Calculated properties

We ran MACE-MPA-0 (machine-learned potential) on SnGeSeTe in R3m (-1.5% biaxial strain in the (0001) plane) (remark: doubtful: it relaxed to a cell whose proportions differ from the given one's by over 8%) and found that its E(ε) − E(0) is 1.961 meV atom⁻¹ and its mean biaxial stress (tension positive) is -0.738 GPa.
When MgZnSe2 in P3m1 (+1.6% biaxial strain in the (0001) plane) is calculated with DFT (PBEsol), the computed lowest direct bandgap is 1.438 eV.
We ran WC on simple cubic Bi in Pm-3m and found that its D(E) averaged from about 0.2 eV below to about 0.2 eV above E_F is 0.545 states/eV per atom.
When WVO4 in Cmmm (+1% uniaxial strain along [010]) is calculated with r2SCAN meta-GGA, the D(E) averaged from about 0.2 eV below to about 0.2 eV above E_F is 0.273 states/eV per atom, the spin polarisation near the Fermi level is 74.44 % and the maximum atom-resolved spin moment is 1.767 μB.